Relaxed structures from a DFT study of interstitial B in Mg3CdTe4 (P-43m)

They can include metastable forms and reference structures, such as a clean host or a free molecule. Learned potentials proposed many of the starting structures, and made any amorphous part.

A periodic cell (BCd12Mg36Te48, atomic moments summing to 0.5 μB), relaxed in r2SCAN+rVV10:
97
Lattice="6.4584 12.9167 6.4584 6.4584 6.4584 -12.9167 -6.4584 12.9167 -6.4584" pbc="T T T"
Cd 0.016 19.315 -19.326
Mg 0.078 16.148 -16.019
Te 1.779 17.819 -14.672
Te 4.827 27.494 -14.545
Te 4.789 14.391 -14.399
Mg 3.167 16.184 -12.974
Cd 0.088 19.192 -12.97
Mg 3.179 22.538 -12.997
Cd 6.425 19.377 -12.928
Cd 6.351 25.761 -12.908
Cd 6.452 12.798 -12.786
Te 1.657 14.523 -11.284
Te -1.636 17.682 -11.278
Te 4.779 17.764 -11.294
Te 1.556 21.026 -11.333
Te 8.087 20.986 -11.279
Te 4.754 24.096 -11.297
Te 4.814 11.17 -11.167
Te 7.97 27.294 -11.206
Mg 3.228 12.912 -9.665
Mg 9.651 12.988 -9.676
Mg 0.123 16.219 -9.726
Mg 6.427 16.175 -9.719
Mg 9.677 19.364 -9.667
Mg 3.242 19.492 -9.746
Mg 6.466 22.597 -9.689
Mg 3.23 25.795 -9.704
Mg 9.696 25.751 -9.653
Mg 6.511 9.571 -9.635
Mg -3.126 12.927 -9.533
Te 4.858 7.978 -8.066
Te 1.665 11.145 -8.113
Te 8.075 11.297 -8.114
Te 4.82 14.562 -8.109
Te 8.085 17.709 -8.093
Te 1.646 17.891 -8.136
Te 4.821 21.049 -8.065
Te 11.301 20.952 -8.061
Te 1.604 24.198 -8.095
Te 4.82 27.408 -8.087
Te 8.097 24.131 -8.043
Te -1.412 14.69 -7.94
Mg 3.229 16.253 -6.589
Mg 3.287 9.575 -6.455
Cd 6.439 12.909 -6.466
Cd 6.45 19.359 -6.484
Mg 9.685 16.137 -6.431
Mg -3.243 16.196 -6.414
Cd -0.025 19.446 -6.447
Mg 9.705 22.54 -6.419
Mg 3.221 22.649 -6.436
Cd 6.46 25.801 -6.441
Mg 3.238 28.982 -6.43
Cd -0.211 11.895 -6.235
B -0.705 14.13 -5.81
Te 1.426 14.725 -5.066
Te 1.65 8.015 -4.824
Te 4.748 11.317 -4.843
Te -4.775 14.509 -4.844
Te 8.087 14.52 -4.827
Te 4.819 17.707 -4.847
Te 11.318 17.661 -4.783
Te -1.668 17.839 -4.807
Te 8.112 20.912 -4.814
Te 1.64 21.036 -4.812
Te 4.834 24.201 -4.754
Te -1.953 10.665 -4.481
Mg -2.268 13.428 -4.187
Mg 3.044 12.968 -3.368
Mg 6.416 9.715 -3.255
Mg 3.229 19.346 -3.261
Mg 6.459 22.499 -3.26
Mg 0.025 3.172 -3.191
Mg 3.254 6.405 -3.222
Mg 6.434 16.1 -3.238
Mg -0.035 16.26 -3.198
Mg 9.71 19.283 -3.206
Mg 0.011 22.634 -3.217
Mg 0.048 9.419 -3.047
Te 4.793 8.122 -1.657
Te 1.59 11.292 -1.683
Te -1.611 14.544 -1.696
Te 4.728 14.507 -1.706
Te 1.625 4.818 -1.622
Te 8.093 17.647 -1.623
Te 1.651 17.767 -1.615
Te 4.838 20.922 -1.639
Te 1.69 24.163 -1.58
Mg 3.217 9.726 -0.024
Cd 6.433 12.936 -0.015
Mg 3.212 16.12 -0.006
Cd 6.467 19.283 0.014
Mg 3.075 22.319 -0.013
Te 1.614 8.133 1.616
Te 4.82 11.288 1.635
Te 8.138 14.47 1.708
Te 4.834 17.659 1.653

A periodic cell (BCd12Mg36Te48, charge +2, atomic moments summing to 0.4 μB), relaxed in r2SCAN+rVV10:
97
Lattice="6.4584 12.9167 6.4584 6.4584 6.4584 -12.9167 -6.4584 12.9167 -6.4584" pbc="T T T"
Mg 3.196 12.934 -16.131
Mg 0.006 16.152 -16.128
Mg 3.207 19.381 -16.137
Te 4.788 14.56 -14.539
Te 1.629 17.752 -14.538
Te 4.788 27.441 -14.531
Cd 0.007 12.913 -12.908
Cd 6.417 12.953 -12.903
Mg 3.207 16.163 -12.902
Cd -0.005 19.388 -12.916
Mg 3.264 22.61 -12.889
Cd 6.458 25.836 -12.907
Cd 6.372 19.495 -12.832
Te 4.81 11.286 -11.288
Te 1.638 14.546 -11.275
Te -1.604 17.694 -11.325
Te 4.813 17.739 -11.264
Te 1.672 20.98 -11.302
Te 4.844 24.194 -11.268
Te 8.077 27.467 -11.273
Te 8.056 14.542 -11.244
Te 8.11 21.036 -11.244
Mg 6.435 9.672 -9.743
Mg 3.2 12.884 -9.707
Mg 9.677 12.914 -9.684
Mg -0.022 16.094 -9.697
Mg 6.421 16.148 -9.665
Mg 3.264 19.383 -9.678
Mg 9.657 19.351 -9.657
Mg 0.202 22.587 -9.661
Mg 6.474 22.616 -9.657
Mg 3.273 25.801 -9.659
Te 4.842 8.058 -8.142
Te 8.096 11.213 -8.11
Te 1.573 11.314 -8.096
Te -1.671 14.546 -8.102
Te 4.746 14.544 -8.072
Te 1.634 17.72 -8.146
Te 8.074 17.701 -8.064
Te 4.829 21.015 -8.086
Te 11.26 20.988 -8.088
Te 8.102 24.203 -8.073
Te 4.837 27.46 -8.093
Te 1.644 24.242 -8.034
Mg 3.21 9.66 -6.661
Cd 6.71 13.149 -6.716
Mg -3.274 16.121 -6.484
Cd 6.462 19.374 -6.465
Mg 3.258 22.613 -6.457
Mg 9.687 22.597 -6.46
Cd -0.053 12.95 -6.433
Mg 9.683 16.132 -6.427
Mg 3.208 16.176 -6.412
Mg 3.232 29.001 -6.448
Cd 0.154 19.215 -6.348
Te -1.687 17.749 -4.863
Te -1.666 11.291 -4.824
Te -4.831 14.538 -4.835
Te 8.083 14.53 -4.755
Te 1.611 14.564 -4.817
Te 11.295 17.717 -4.832
Te 4.808 17.775 -4.808
Te 8.091 21.004 -4.832
Te 1.597 21.058 -4.838
Te 4.821 24.205 -4.819
Te 1.804 8.265 -4.624
Te 4.61 11.019 -4.607
B 3.898 8.948 -3.909
Mg 3.242 6.262 -3.251
Mg 9.7 19.365 -3.289
Mg 6.469 22.61 -3.266
Mg -0.011 16.179 -3.233
Mg 6.413 16.155 -3.225
Mg 3.204 19.405 -3.226
Mg -0.063 22.599 -3.198
Mg 3.206 25.808 -3.229
Mg -0.085 9.794 -3.123
Mg 3.107 12.955 -3.122
Te 4.62 8.262 -1.797
Te -1.662 14.592 -1.661
Te 8.148 17.709 -1.66
Te 1.58 4.824 -1.608
Te 4.799 14.562 -1.622
Te 1.634 17.759 -1.635
Te 4.824 21.059 -1.63
Te 1.617 24.173 -1.645
Te 1.518 11.37 -1.536
Cd 6.277 19.153 -0.223
Cd 6.41 12.939 0.036
Mg 3.212 16.163 0.018
Mg 3.19 22.611 0.025
Cd -0.003 25.819 -0.016
Mg 3.087 9.783 0.074
Te 4.794 11.277 1.645
Te 8.077 14.542 1.65
Te 4.831 17.748 1.683
Mg 6.45 16.107 3.257

A periodic cell (BCd12Mg36Te48, charge +3), relaxed in r2SCAN+rVV10:
97
Lattice="6.4584 12.9167 6.4584 6.4584 6.4584 -12.9167 -6.4584 12.9167 -6.4584" pbc="T T T"
Te 1.386 21.256 -17.487
Mg 0.034 16.161 -16.106
Mg 3.234 19.414 -16.06
Te 4.862 14.524 -14.492
Te 1.671 17.733 -14.535
Te 4.766 27.429 -14.527
Mg 3.116 9.917 -13.016
Mg 3.18 22.547 -12.964
Cd -0.042 13.015 -12.89
Mg 3.273 16.147 -12.871
Cd 0.109 19.398 -12.906
Mg -3.21 16.122 -12.848
Mg 4.849 8.011 -11.351
Te 4.753 24.198 -11.354
Te -1.594 17.791 -11.324
Te 4.837 17.776 -11.264
Te 8.116 21.035 -11.255
Te 8.077 27.51 -11.292
Te 1.691 14.519 -11.247
Te 8.115 14.582 -11.231
Te 1.641 21.04 -11.241
Te 5.123 11.061 -11.048
Mg 0.048 9.725 -9.663
Mg -3.151 12.948 -9.706
Mg 9.645 12.865 -9.702
Mg 0.015 16.155 -9.669
Mg 6.471 16.199 -9.678
Mg 3.248 19.381 -9.65
Mg 9.678 19.39 -9.671
Mg 6.407 22.615 -9.744
Mg 3.222 25.824 -9.695
B 6.504 9.735 -9.641
Mg 3.28 12.905 -9.619
Mg 0.017 22.617 -9.617
Te 5.106 8.33 -8.325
Te 7.834 11.057 -8.304
Te 8.009 24.322 -8.157
Te 1.649 11.312 -8.074
Te 4.848 14.583 -8.104
Te 1.64 17.748 -8.081
Te 8.126 17.764 -8.069
Te 4.849 21.043 -8.068
Te 1.662 24.216 -8.06
Te 4.796 27.513 -8.119
Te -1.67 14.588 -8.03
Te 11.288 21.064 -7.946
Mg 3.274 9.776 -6.468
Cd 6.396 12.887 -6.492
Mg 9.672 16.146 -6.456
Cd 6.46 19.371 -6.483
Cd -0.039 6.496 -6.375
Mg -3.143 9.66 -6.414
Cd 0.015 12.961 -6.426
Mg -3.233 16.236 -6.411
Mg 3.245 16.176 -6.444
Cd 0.017 19.387 -6.449
Mg 3.236 22.614 -6.432
Te 1.693 8.133 -4.866
Te 8.095 14.506 -4.878
Te -1.654 11.347 -4.79
Te 4.856 11.276 -4.791
Te 1.676 14.566 -4.814
Te -1.612 17.746 -4.784
Te 4.869 17.769 -4.812
Te 11.284 17.877 -4.782
Te 1.65 21.012 -4.801
Te 8.263 21.031 -4.822
Te 4.878 24.197 -4.821
Mg 6.443 16.086 -3.262
Mg 0.033 3.267 -3.218
Mg -3.208 6.535 -3.243
Mg 3.278 6.503 -3.241
Mg 0.019 9.706 -3.214
Mg 3.232 12.922 -3.204
Mg 0.054 16.156 -3.217
Mg 3.248 19.382 -3.218
Mg -0.05 22.537 -3.242
Mg 9.541 19.267 -3.035
Te 4.878 21.023 -1.651
Te 1.743 24.117 -1.696
Te 1.676 4.84 -1.649
Te 4.825 8.108 -1.596
Te 1.646 11.285 -1.615
Te -1.601 14.575 -1.63
Te 4.831 14.551 -1.616
Te 1.664 17.758 -1.621
Te 8.014 17.67 -1.523
Cd 0.156 25.693 -0.147
Cd 0.139 6.489 0.008
Mg 3.256 9.725 0.028
Cd 0.032 12.924 0.022
Cd 6.467 12.922 0.008
Mg 3.242 16.156 0.006
Cd 0.007 19.365 0.001
Te 4.84 11.319 1.687
Te 8.088 14.543 1.687
Te 4.811 17.742 1.686

A periodic cell (BCd6Mg18Te24, charge +3), relaxed in r2SCAN+rVV10:
49
Lattice="6.4584 -6.4584 6.4584 6.4584 -6.4584 -6.4584 6.4584 12.9167 0" pbc="T T T"
Te 11.349 4.814 -4.781
Te 8.361 -4.588 -4.623
Te 11.075 -1.898 -4.627
B 10.103 -3.631 -3.658
Mg 9.686 6.425 -3.255
Mg 9.627 -6.749 -3.187
Mg 12.927 3.162 -3.224
Mg 6.323 -3.139 -3.093
Mg 9.555 0.088 -3.101
Te 11.082 -4.604 -1.935
Te 1.74 -1.695 -1.667
Te 4.824 1.621 -1.67
Te 8.14 4.707 -1.689
Te 7.947 -1.527 -1.567
Te 11.297 1.601 -1.641
Te 14.494 4.722 -1.564
Te 11.265 8.026 -1.636
Te 14.666 -1.562 -1.542
Cd 6.851 6.722 -0.365
Mg 3.181 3.293 -0.317
Mg 16.218 -3.22 0.038
Mg 9.542 -3.093 0.037
Cd 12.919 0.015 0.008
Mg 16.106 3.138 0.024
Mg 9.772 3.227 0.008
Cd 12.887 6.425 0.005
Mg 9.72 9.62 0.021
Cd 6.371 0.096 0.105
Cd 13.213 -6.785 0.284
Te 11.227 -8.122 1.608
Te 8.104 -4.857 1.569
Te 14.554 -4.795 1.606
Te 4.817 -1.669 1.62
Te 11.295 -1.652 1.584
Te 8.142 1.654 1.606
Te 14.541 1.588 1.668
Te 11.308 4.811 1.663
Te 8.124 8.047 1.674
Mg 6.473 -3.282 3.136
Mg 9.776 0.04 3.14
Mg 9.682 -6.426 3.193
Mg 12.868 -3.239 3.191
Mg 12.941 3.217 3.213
Mg 9.769 6.457 3.242
Mg 6.78 3.3 3.275
Te 8.039 -1.541 4.648
Te 4.879 -4.775 4.834
Te 11.284 1.629 4.834
Cd 12.666 6.103 6.104

A periodic cell (BCd12Mg36Te48, charge +3), relaxed in r2SCAN+rVV10:
97
Lattice="6.4584 12.9167 6.4584 6.4584 6.4584 -12.9167 -6.4584 12.9167 -6.4584" pbc="T T T"
Mg 3.182 19.072 -16.127
Te 4.791 14.545 -14.577
Te 1.541 17.693 -14.478
Mg 3.197 9.704 -12.898
Cd 6.408 12.973 -12.898
Mg 3.201 16.087 -12.935
Cd -0.065 19.407 -12.89
Cd 6.434 25.884 -12.883
Mg 3.077 22.748 -12.835
Te 4.815 11.302 -11.296
Te 1.633 14.52 -11.298
Te -1.658 17.73 -11.297
Te 4.78 17.718 -11.302
Te 1.624 20.996 -11.287
Te 4.826 24.201 -11.297
Te 8.102 27.47 -11.268
Mg -0.016 16.12 -9.767
Mg 3.204 6.491 -9.692
Mg 0.018 9.707 -9.687
Mg 3.223 12.928 -9.684
Mg 6.473 16.174 -9.67
Mg 3.243 19.385 -9.699
Mg 6.406 22.612 -9.655
Mg 3.211 25.808 -9.681
Mg 6.448 29.001 -9.675
Mg 6.358 9.846 -9.556
Mg 9.546 13.057 -9.563
Te 4.813 8.107 -8.103
Te 1.64 11.307 -8.096
Te -1.614 14.52 -8.149
Te 4.805 14.597 -8.127
Te 1.641 17.682 -8.15
Te 8.122 17.779 -8.112
Te 4.803 20.995 -8.087
Te 1.627 24.166 -8.093
Te 8.09 24.178 -8.112
Te 4.81 27.431 -8.104
Te 7.987 11.417 -8
Mg -3.262 16.188 -6.781
Cd 0.352 19.721 -6.836
Cd 0.023 6.467 -6.477
Mg 3.219 9.717 -6.471
Cd 0.009 12.924 -6.475
Mg 3.277 16.181 -6.461
Mg 9.669 16.167 -6.451
Cd 6.483 19.395 -6.47
Mg 3.244 22.613 -6.45
Cd 6.46 25.813 -6.486
Mg 3.235 29.047 -6.491
Cd 6.356 13.063 -6.353
Te 1.635 8.123 -4.851
Te -1.611 11.252 -4.873
Te 1.675 14.547 -4.871
Te 4.804 11.291 -4.823
Te 8.119 14.583 -4.791
Te 4.865 17.748 -4.842
Te 11.289 17.74 -4.781
Te 1.655 20.998 -4.779
Te 8.09 21.024 -4.826
Te 4.842 24.185 -4.839
Te -4.556 14.772 -4.628
Te -1.856 17.485 -4.627
B -2.82 15.743 -3.664
Mg 3.206 6.461 -3.307
Mg 6.449 9.714 -3.259
Mg -0.031 22.625 -3.282
Mg 3.244 25.831 -3.306
Mg -0.028 9.638 -3.249
Mg 3.272 12.957 -3.239
Mg 0.304 16.204 -3.213
Mg 6.488 16.181 -3.217
Mg 3.32 19.365 -3.229
Te -1.846 14.769 -1.935
Te 1.552 4.919 -1.694
Te 4.77 8.108 -1.682
Te 1.645 11.276 -1.717
Te 4.848 14.569 -1.653
Te 1.699 24.155 -1.688
Te 1.696 17.835 -1.568
Te 8.123 17.758 -1.634
Te -1.623 21.049 -1.635
Te 4.855 21.026 -1.645
Mg 3.251 9.736 -0.01
Cd 6.481 12.927 -0.035
Mg 3.297 16.167 -0.025
Mg 3.237 22.542 -0.005
Cd 0.354 12.59 0.322
Te 1.633 8.141 1.601
Te 4.816 11.339 1.619
Te 8.105 14.549 1.607
Te 1.639 14.638 1.627
Te 4.842 17.762 1.614
Mg 3.236 12.98 3.224
Mg 6.484 16.162 3.15
Mg 3.222 19.338 3.215
Te 4.843 14.632 4.813
Cd 6.142 12.564 6.089

A periodic cell (BCd6Mg18Te24, charge +3), relaxed in r2SCAN+rVV10 with forces of up to 0.10 eV/Å left:
49
Lattice="6.4584 -6.4584 6.4584 6.4584 -6.4584 -6.4584 6.4584 12.9167 0" pbc="T T T"
Te 8.068 1.659 -4.825
Te 11.223 4.75 -4.791
Te 8.237 -4.675 -4.662
Mg 9.819 0.067 -3.376
Mg 9.643 -6.815 -3.317
Mg 6.077 -3.274 -3.345
Mg 9.616 6.433 -3.286
Mg 12.863 3.131 -3.248
B 9.212 -3.693 -2.934
Te 10.96 -4.645 -1.976
Te 8.233 -1.967 -1.97
Te 4.832 1.579 -1.703
Te 8.097 4.803 -1.669
Te 14.444 4.76 -1.659
Te 11.216 8.001 -1.658
Te 8.117 11.248 -1.663
Te 14.542 -1.629 -1.624
Te 11.238 1.591 -1.616
Te 17.723 1.639 -1.645
Mg 16.132 -3.258 -0.051
Mg 16.024 3.152 -0.078
Mg 3.359 3.325 -0.146
Cd 6.56 6.554 -0.128
Mg 9.634 9.59 -0.057
Cd 12.912 0.002 -0.025
Mg 9.697 3.265 -0.041
Cd 12.855 6.405 -0.021
Mg 9.69 -3.222 0.178
Cd 13.239 -6.816 0.321
Cd 6.159 0.322 0.349
Te 11.099 -8.052 1.507
Te 4.873 -1.789 1.541
Te 4.905 4.907 1.477
Te 8.046 -4.871 1.58
Te 11.297 -1.616 1.644
Te 14.518 1.615 1.612
Te 11.254 4.822 1.632
Te 8.092 8.088 1.637
Te 8.157 1.645 1.652
Mg 6.554 3.397 3.083
Mg 9.603 -6.44 3.212
Mg 6.476 -3.322 3.218
Mg 12.91 -3.196 3.238
Mg 12.906 3.227 3.163
Mg 9.661 6.444 3.206
Mg 9.746 0.014 3.254
Te 8.081 -1.658 4.744
Te 11.296 1.675 4.793
Cd 12.555 6.065 6.142

A periodic cell (BCd12Mg36Te48, charge +3), relaxed in r2SCAN+rVV10:
97
Lattice="6.4584 12.9167 6.4584 6.4584 6.4584 -12.9167 -6.4584 12.9167 -6.4584" pbc="T T T"
Te 1.814 21.182 -17.5
B 2.786 22.163 -15.774
Te 4.524 21.199 -14.805
Te 1.816 23.904 -14.817
Te 1.567 17.687 -14.531
Mg 3.197 16.076 -12.956
Cd -0.043 19.341 -12.894
Mg 3.227 22.617 -12.661
Te 4.745 11.334 -11.374
Te 1.612 14.552 -11.284
Te 8.064 14.563 -11.297
Te -1.656 17.718 -11.271
Te 4.753 17.716 -11.306
Te 1.592 20.961 -11.257
Te 4.864 24.258 -11.26
Mg 6.119 9.672 -9.747
Mg 3.151 12.885 -9.714
Mg -0.012 16.139 -9.697
Mg 6.45 16.171 -9.695
Mg 3.235 19.38 -9.66
Mg 0.016 22.61 -9.658
Mg 6.421 22.61 -9.652
Mg 6.441 28.982 -9.691
Mg 3.23 25.803 -9.626
Te 4.788 14.54 -8.17
Te 4.758 8.02 -8.08
Te 1.612 11.249 -8.115
Te -1.64 14.533 -8.098
Te 1.647 17.72 -8.127
Te 8.079 17.774 -8.13
Te 4.812 21.006 -8.091
Te 11.27 21.065 -8.09
Te 1.628 24.184 -8.073
Te 8.058 24.202 -8.102
Te 4.806 27.456 -8.078
Cd 12.556 19.009 -6.787
Mg -3.095 16.278 -6.563
Cd 0.118 19.495 -6.574
Mg 3.157 9.641 -6.487
Cd 0.024 12.919 -6.503
Mg 3.214 16.144 -6.483
Mg 9.645 16.154 -6.515
Cd 6.428 19.361 -6.461
Mg 9.591 22.595 -6.465
Mg 3.252 22.62 -6.447
Cd 6.444 25.828 -6.449
Mg 3.219 29.044 -6.449
Cd 6.107 13.254 -6.126
Te -1.572 11.201 -4.916
Te -1.527 17.845 -4.938
Te 1.627 8.051 -4.823
Te 4.799 11.198 -4.848
Te 1.651 14.51 -4.84
Te 8.147 14.541 -4.816
Te 4.83 17.687 -4.847
Te 11.229 17.687 -4.778
Te 1.68 21.021 -4.815
Te 8.059 20.987 -4.83
Te 4.828 24.201 -4.81
Mg 0.109 16.267 -3.39
Mg -3.097 19.482 -3.385
Mg -0.021 9.607 -3.25
Mg -3.23 12.579 -3.282
Mg 3.246 19.331 -3.258
Mg 0.011 22.596 -3.267
Mg 3.23 25.841 -3.26
Mg 3.226 6.442 -3.233
Mg 3.249 12.888 -3.236
Mg 6.47 16.144 -3.22
Mg 9.595 19.345 -3.232
Mg 6.427 22.575 -3.237
Te -1.663 8.059 -1.664
Te 4.805 8.112 -1.671
Te 1.628 11.24 -1.692
Te 4.841 14.512 -1.668
Te 4.819 20.958 -1.658
Te 1.615 4.82 -1.636
Te 1.632 17.728 -1.638
Te 8.076 17.71 -1.612
Te -1.633 21.022 -1.642
Te 1.676 24.172 -1.642
Mg 3.276 16.135 -0.063
Cd 0.003 6.482 -0.038
Mg 3.249 9.678 -0.005
Cd 6.451 12.903 0.01
Cd 0.028 19.4 -0.032
Cd 6.438 19.351 0.005
Mg 3.235 22.515 -0.022
Cd 0.334 12.581 0.33
Te 4.803 11.286 1.644
Te 8.085 14.532 1.631
Te 1.633 14.625 1.622
Te 4.813 17.706 1.626
Te 1.64 20.987 1.635
Mg 3.228 12.956 3.213
Mg 6.479 16.143 3.193
Mg 3.216 19.322 3.211

A periodic cell (BCd6Mg18Te24, charge -1), relaxed in r2SCAN+rVV10 with forces of up to 0.16 eV/Å left:
49
Lattice="6.4584 -6.4584 6.4584 6.4584 -6.4584 -6.4584 6.4584 12.9167 0" pbc="T T T"
Cd 12.899 6.442 -6.436
Te 11.229 4.784 -4.863
Te 8.079 -4.847 -4.824
Mg 9.688 0.079 -3.355
Mg 9.698 -6.535 -3.279
Mg 6.379 -3.242 -3.277
Mg 12.917 3.208 -3.301
Mg 9.608 6.435 -3.302
Te 8.04 -1.52 -1.856
Te 11.393 -4.875 -1.834
Te 14.539 -1.613 -1.705
Te 11.282 1.637 -1.707
Te 8.033 4.788 -1.701
Te 14.511 4.786 -1.73
Te 11.215 8.035 -1.748
Te 17.63 1.573 -1.555
Te 7.995 11.144 -1.562
Te 4.973 1.553 -1.436
Mg 9.593 -3.307 -0.395
Mg 16.118 -3.223 -0.098
Mg 9.716 3.253 -0.077
Cd 6.453 6.442 -0.058
Cd 6.615 -6.279 0.04
Cd 12.861 -0.026 -0.045
Mg 3.203 3.193 -0.026
Mg 16.024 3.251 -0.022
Mg 9.711 9.575 -0.039
Cd 12.828 -6.331 0.106
Cd 6.625 -0.09 0.112
B 8.128 -4.76 0.493
Te 11.21 -1.703 1.457
Te 11.31 4.866 1.522
Te 11.17 -8.063 1.62
Te 14.521 -4.697 1.622
Te 4.865 -1.744 1.605
Te 8.232 1.63 1.629
Te 14.462 1.621 1.592
Te 4.816 4.826 1.584
Te 8.084 8.038 1.597
Te 8.6 -4.347 2.608
Mg 6.525 3.236 3.111
Mg 12.765 -3.237 3.206
Mg 9.693 -0.134 3.203
Mg 12.822 3.22 3.162
Mg 9.709 6.42 3.158
Mg 9.758 -6.623 3.54
Mg 6.326 -3.157 3.51
Te 11.248 1.586 4.774
Te 8.034 -1.495 5.005

A periodic cell (BCd6Mg18Te24, charge -2, atomic moments summing to 0.4 μB), relaxed in r2SCAN+rVV10 with forces of up to 0.12 eV/Å left:
49
Lattice="6.4584 -6.4584 6.4584 6.4584 -6.4584 -6.4584 6.4584 12.9167 0" pbc="T T T"
Te 8.244 -4.993 -4.809
Te 11.342 4.781 -4.803
Mg 9.819 0.138 -3.4
Mg 6.606 -3.317 -3.326
Mg 9.765 6.495 -3.26
Mg 13.001 3.203 -3.225
Mg 9.863 -6.419 -3.054
Mg 12.9 -3.165 -3.063
Te 8.347 -1.679 -2.037
Te 8.112 4.887 -1.725
Te 8.166 -8.146 -1.616
Te 4.97 -4.846 -1.62
Te 4.935 1.564 -1.596
Te 11.303 1.697 -1.611
Te 8.176 11.125 -1.587
Te 11.231 -4.681 -1.453
Te 14.565 -1.528 -1.52
Cd 6.426 6.567 -0.164
Mg 16.218 -3.241 -0.057
Cd 6.761 -0.034 -0.104
Mg 9.785 -9.78 -0.037
Cd 12.878 -6.384 0.002
Mg 9.72 3.368 -0.027
Cd 12.985 6.359 0.043
Cd 6.554 12.817 0.006
Cd 12.805 -0.009 0.109
Mg 9.781 9.586 0.057
Mg 3.441 3.146 0.167
Mg 8.756 -2.715 0.493
B 6.925 -1.555 1.514
Te 11.367 -8.206 1.621
Te 14.54 -4.707 1.624
Te 14.568 1.642 1.638
Te 5.002 4.903 1.627
Te 8.114 8.018 1.631
Te 8.24 -5.145 1.74
Te 11.094 -1.59 1.687
Te 8.121 1.999 1.666
Te 11.323 4.833 1.694
Te 4.72 -1.963 2.003
Mg 8.676 -0.485 2.734
Mg 6.885 -3.215 3.249
Mg 12.824 -3.163 3.198
Mg 9.865 -6.651 3.341
Mg 12.88 3.142 3.306
Mg 9.751 6.485 3.305
Te 11.131 1.548 4.696
Te 5.019 -4.87 4.842
Te 8.206 -1.699 5.19

A periodic cell (BCd6Mg18Te24, charge -2, atomic moments summing to 0.4 μB), relaxed in r2SCAN+rVV10 with forces of up to 0.12 eV/Å left:
49
Lattice="6.4584 -6.4584 6.4584 6.4584 -6.4584 -6.4584 6.4584 12.9167 0" pbc="T T T"
Te 11.349 4.861 -4.908
Te 8.127 -4.825 -4.848
Mg 9.635 -0.037 -3.296
Mg 12.919 3.268 -3.264
Mg 9.636 -6.51 -3.204
Mg 6.523 -3.229 -3.21
Mg 12.783 -3.139 -3.134
Mg 6.651 3.094 -3.06
Mg 9.856 6.315 -3.045
Te 10.923 1.942 -1.931
Te 11.21 -4.86 -1.613
Te 4.94 -4.803 -1.561
Te 14.5 -1.559 -1.609
Te 4.865 1.55 -1.57
Te 11.335 -11.186 -1.548
Te 8.153 -1.651 -1.548
Te 14.541 4.773 -1.531
Te 8.17 4.781 -1.436
Cd 13.018 -6.467 -0.122
Mg 16.21 -3.189 -0.121
Mg 3.243 3.247 -0.061
Cd 6.428 6.538 -0.129
Mg 9.628 9.728 -0.091
Mg 9.773 -9.663 0.148
Cd 6.501 -6.427 0.109
Mg 9.752 -3.261 0.117
Cd 6.42 -0.083 0.091
Cd 12.999 0.024 0.216
B 11.39 1.532 0.27
Mg 9.773 3.191 0.397
Te 14.602 -4.811 1.519
Te 4.814 4.868 1.572
Te 8.061 8.141 1.595
Te 11.423 -8.006 1.662
Te 8.157 -4.837 1.734
Te 4.766 -1.722 1.683
Te 11.421 -1.921 1.812
Te 7.847 1.661 1.764
Te 11.249 5.123 1.824
Te 14.926 1.615 1.883
Mg 12.333 2.559 2.087
Mg 9.88 0.123 2.846
Mg 9.702 -6.541 3.327
Mg 6.511 -3.208 3.275
Mg 9.606 6.655 3.362
Te 11.318 1.704 4.644
Te 8.234 -1.555 4.689
Te 14.477 4.694 4.674
Cd 6.597 -6.516 6.33

A periodic cell (BCd6Mg18Te24, atomic moments summing to 0.5 μB), relaxed in r2SCAN+rVV10 with forces of up to 0.12 eV/Å left:
49
Lattice="6.4584 -6.4584 6.4584 6.4584 -6.4584 -6.4584 6.4584 12.9167 0" pbc="T T T"
Te 11.345 4.855 -4.862
Te 8.302 -5.187 -4.676
Mg 6.661 -3.474 -3.314
Mg 9.601 -0.01 -3.304
Mg 12.93 3.238 -3.243
Mg 9.718 6.408 -3.225
Mg 10.613 -7.098 -2.307
Te 10.925 -4.315 -1.927
Te 4.841 -4.825 -1.667
Te 7.93 -1.549 -1.708
Te 4.745 1.615 -1.727
Te 11.202 1.637 -1.701
Te 14.467 -1.566 -1.624
Te 14.576 4.74 -1.569
Te 8.068 4.834 -1.613
B 12.221 -7.805 -0.757
Cd 12.665 -5.588 -0.221
Cd 6.425 6.56 -0.089
Mg 3.246 -3.218 -0.028
Mg 16.134 -3.109 -0.004
Mg 9.479 -3.037 0.043
Cd 0.157 0.033 -0.029
Cd 6.34 0.047 -0.012
Cd 12.771 0.027 0.014
Mg 16.085 3.028 -0.007
Mg 9.63 3.182 0.009
Cd 12.911 6.435 -0.04
Mg 3.174 2.989 0.144
Te 11.536 -8.358 1.402
Te 4.736 4.918 1.463
Te 8.14 -4.903 1.599
Te 14.494 -4.673 1.628
Te 4.879 -1.704 1.649
Te 11.249 4.798 1.586
Te 8.086 8.106 1.593
Te 11.113 -1.55 1.726
Te 14.483 1.536 1.685
Te 7.986 1.633 1.672
Mg 9.835 -6.596 3.022
Mg 6.419 3.447 3.093
Mg 6.437 -3.36 3.232
Mg 12.883 3.231 3.205
Mg 9.647 6.42 3.176
Mg 12.827 -3.133 3.261
Mg 9.465 -0.008 3.376
Te 8.176 -8.116 4.696
Te 11.168 1.692 4.791
Te 11.273 7.95 4.804
Te 7.934 -1.833 5.051
